When the aqueous equilibrium [MoO2(OH)2(H2O)] + Cl⁻ + H⁺ ⇌ [MoO2Cl(OH)(H2O)2] is calculated with r²SCAN-D4/SMD//B3LYP-D4 with no outer waters and a literature proton hydration energy (remark: not checked against measurements, and ωB97M-V/SMD's mean absolute error on binding constants is 8.1 log units), the common logarithm of the reaction equilibrium constant at 25 °C is 4.8.